monolayer Si₂STe in the SnS structure, Si and S on top, Si and Te at the bottom, uniform polarization reversal at fixed lattice; HSE06 on r²SCAN+rVV10 geometries (remark: not checked against measurements; not at this method's own saddle); switching energy barrier: 611.70 meV per 4-atom cell